Q: What does PBEsol+DMFT give for orthorhombic AgPt2Pd2La (Imm2)?
A: The maximum PM-phase persistent d-shell moment is 0.039 μ_B, the largest instantaneous d-electron local moment is 0.758 μ_B and the quasiparticle mass enhancement is 1.025.

Task: estimate the r²SCAN result for A15 tungsten (+0.5% [110] uniaxial strain) (remark: without LO-TO splitting).
Answer: ω_max(Γ) 249 1/cm

Task: estimate the HSE result for orthorhombic CdZnBa4 (Cmmm) (under biaxial strain of -4.5% in the (001) plane).
Answer: electronic density of states near the Fermi level (within about 0.2 eV) 0.846 states/eV per atom, total energy per atom referenced to zero strain 20.15 meV atom⁻¹ and average in-plane stress (σ_xx + σ_yy)/2 (tensile > 0) -1.653 GPa

Experimentally, CaSeO4 (phase not stated) has a formation enthalpy of -265.25 kcal/mol, or -1.9171 eV/atom (298 K).
Task: estimate the GGA-PBEsol result for tetragonal calcium selenate (I41/amd).
Answer: formation energy from the elements -1.73 eV per atom

Q: What does HISS give for tetragonal ZnAuPt (I4mm)?
A: The average volume per atom is 15.3 Å³/atom.

Task: estimate the GGA-PBEsol result for monoclinic Mg5S3Se2 (Cm).
Answer: average volume per atom 23.9 Å³/atom

Task: estimate the AM05 result for cubic Li9NTe3 (Pm-3m).
Answer: average volume per atom 17.2 Å³/atom

Q: What does MACE-MPA-0 (machine-learned potential) give for hexagonal ZnSc3O (P63/m)?
A: The incompressibility is 91 GPa.

Task: estimate the AM05 result for tetragonal WTaHf2Si2 (P-4m2).
Answer: average volume per atom 16.8 Å³/atom

Task: estimate the r²SCAN result for iridarsenite (iridium diarsenide).
Answer: mean Ir-site bond distance (CN = 6) 2.476 Å

Q: What does r²SCAN give for stannite-type SnCdCu2Te4 (+1.6% [001] uniaxial strain)?
A: The wavenumber of the lowest-lying optical phonon at the Brillouin zone centre (negative if imaginary) is 44.66 1/cm.

Q: What does BLYP give for orthorhombic CuNiSc (Cmcm) (remark: doubtful: it includes the strain energy of another functional's geometry)?
A: The formation energy from the elements is -0.43 eV per atom.

Task: estimate the LDA result for trigonal Nb2TiPtS8 (P3m1) (under biaxial strain of +1.2% in the (0001) plane).
Answer: electronic density of states near the Fermi level (within about 0.4 eV) 0.412 states/eV per atom, total energy per atom referenced to zero strain 3.308 meV atom⁻¹ and average in-plane stress (σ_xx + σ_yy)/2 (tensile > 0) 2.367 GPa

Task: estimate the r2SCAN+D3(BJ) result for SbS2 (P21).
Answer: mean Sb-site bond distance (CN = 3) 2.535 Å

Task: estimate the HSE result for trigonal Au3RbTe2 (P-3m1).
Answer: average volume per atom 36.3 Å³/atom

Task: estimate the GGA-PBEsol result for rhombohedral Zr2Nb2C3 (R3m).
Answer: formation energy from the elements -0.69 eV per atom

Task: estimate the r²SCAN result for tetragonal Bi3GaHf2 (P-4m2) (under biaxial strain of -3% in the (001) plane).
Answer: wavenumber of the lowest-lying optical phonon at the Brillouin zone centre (negative if imaginary) 63.30 1/cm

Q: What does LDA give for cubic GaMn2Cr (Fm-3m) (under biaxial strain of +1.2% in the (001) plane)?
A: The magnetization M is 0.93 μB per atom.

Q: What does PBEsol+D3(BJ) give for tetragonal In4BaGe2Si (P4/mmm)?
A: The electronic density of states near the Fermi level (within about 0.2 eV) is 0.443 states/eV per atom.

Q: What does optB86b-vdW give for orthorhombic PdNi2S4 (Cmmm)?
A: The calculated E_g is 0.00 eV.

Task: estimate the HSE result for In4NP2As (R3m).
Answer: wavenumber of the lowest-lying optical phonon at the Brillouin zone centre (negative if imaginary) 38.96 1/cm

Q: What does rev-vdW-DF2 give for trigonal SnHfSe2Te2 (P-3m1) (remark: without LO-TO splitting)?
A: The ω_max(Γ) is 232 1/cm.

Q: What does r2SCAN+rVV10 give for AgHg2AlTe4 (I-42m) (at 1.5 GPa)?
A: The calculated E_g is 0.64 eV.

Q: What does r²SCAN give for rhombohedral tungsten disulfide (R-3m)?
A: The electronic density of states near the Fermi level (within about 0.4 eV) is 0.392 states/eV per atom.